Crystal, Symmetry, Case, Functional, Remark, Result
diamond cubic Si, Fd-3m, "B on Si's site next to interstitial Cu, charge 0, C3v symmetry, local vibrational mode: the only one found about its light atoms", r²SCAN, further local modes may be missing, "harmonic wavenumber 701 cm^-1; harmonic mode frequency ω (64-site supercell, Brillouin zone sampled at one point) 683 cm^-1; harmonic local-mode frequency with boron-10 substituted for the defect's boron-11 atom 732 cm^-1; harmonic wavenumber for ²⁸Si → ³⁰Si substitution at a site 2.06 Å from the B atom of the defect 699 cm^-1"
a-SiO2 terminated by OH at an areal density of 4.1 nm⁻², -, "band of the antisymmetric C-H stretch of CH2 bonded to C and N (mixed with the symmetric C-H stretch of CH3 bonded to C; 2 modes per cell) at the reacting site after the step O-H* + O-Hf(NEtMe)3* → (O)2Hf(NEtMe)2* + HNEtMe (earlier: Hf(NEtMe)4 binds at O-H and loses NEtMe as HNEtMe), 1.5 nm² cell", GGA-PBEsol, "such values missed their lab check in r2SCAN+rVV10; one small patch, and a learned potential made the glass; the product may have lower forms", intensity-weighted average harmonic wavenumber 2958 cm^-1